ZnVO3 in #62, (100) slab, 5.1 Å thick layer by DFT (PBEsol) → work function 4.2 eV
AlBAs2 in #160, (11-20) slab, 5.5 Å thick layer by TASK (remark: doubtful) → work function 5.1 eV
tetragonal tungsten(VI) oxide in #130, Rh-on-W substitution (Rh_{W}), 1/8 substitution by HSE06 hybrid DFT → calculated widest gap near the Fermi level 0.214 eV, calculated gap between filled and empty levels 0.190 eV, net spin moment of the cell 3 μB, largest spin moment on one atom 1.058 μB; vs expt.: undoped WO3 (P21/c): band gap 2.7 eV (indirect)
V3Al2C in #213, N-on-C substitution (N_{C}), 1/4 substitution by r2SCAN meta-GGA → lattice constant a 6.626 Å, mean distance from the doped site to its 6 nearest neighbours 2.045 Å, change in volume per atom -0.598 %
Ti2Rh in #139, (110) slab, 8.6 Å thick layer by r2SCAN meta-GGA → work function 4.2 eV
Y3Au2Al in #123 by TM → density of states within about 0.4 eV of the Fermi level 0.638 states/eV per atom
Sc2Cu4AlGa5 in Cmmm by PET-OMat-S (machine-learned potential) → bulk modulus 94 GPa
W3B2 in #127, (101) slab, 8.4 Å thick layer by PET-MAD-S 1.6 (machine-learned potential) → surface energy 3.5 J/m2
Zr8C4O in #115, neutral interstitial O (O_{i}), 26-site supercell, all Δμ = 0 relative to the elemental phases by DFT (PBEsol) → formation energy -5.9 eV
NiYb in #62, (010) slab, 5.8 Å thick layer by HISS+SOC → electron affinity 3.1 eV
SnGeS2Se2 in #8, two-dimensional (2D) nanosheet, 2L by r²SCAN+D3(BJ) (remark: doubtful) → ionization energy 6.0 eV
Pb4SnS4Se in #8, (010) slab, 8.4 Å thick layer by DFT (PBEsol) → calculated band gap 1.0 eV
CaIr2O6 in P-31m, (10-11) surface, 6.6 Å film by HSE06 hybrid DFT (remark: doubtful) → electron affinity 5.0 eV
ZrRhCuIn in #216, (110) slab, 11.3 Å thick layer by HSE06 hybrid DFT → work function 4.0 eV
ScCu2AlGa2 in Cccm by DFT (PBEsol) → density of states within about 0.4 eV of the Fermi level 0.301 states/eV per atom, shear modulus (Hill average) 67.12 GPa, Young's modulus (Hill average) 167.2 GPa, highest zone-centre vibration of the computed cell 429.4 cm⁻¹, Poisson's ratio (Hill average) 0.245, longitudinal speed of sound in a polycrystal 5.676 km/s
lutetium oxyselenide in #194, (11-20) slab, 5.6 Å thick layer by HSE06 hybrid DFT → electron affinity 2.7 eV
ScGeSe in #129, (100) slab, 11.0 Å thick layer by N12 (remark: doubtful: it includes the strain energy of another functional's geometry) → surface energy 1.1 J/m2
NbW4Mo5 in P4/mmm, (110) surface, 8.9 Å film by DFT (PBEsol) → surface energy 3.2 J/m2
Hf2CSe in #160, Sn-on-Hf substitution (Sn_{Hf}) (site 1 of 2), 1/14 substitution by r²SCAN+SOC → density of states within about 0.4 eV of the Fermi level 0.207 states/eV per atom
Ag6Al in #148, (0001) slab, 4.7 Å thick layer by HISS → work function 4.4 eV
Fr4ClBr3 in #221 by r2SCAN meta-GGA → calculated widest gap near the Fermi level 4.468 eV, calculated gap between filled and empty levels 4.468 eV
Mg4PdAu2 in #166 by DFT (PBEsol) → lowest optical phonon at the zone centre (negative if imaginary) 59.96 cm⁻¹
SrInSn4 in #71 by r²SCAN-L → density of states within about 0.2 eV of the Fermi level 0.400 states/eV per atom
C15 PuAl2, Hf-on-Pu substitution (Hf_{Pu}), 1/16 substitution by PBEsol+D3(BJ)-ATM → substitution energy 0.1 eV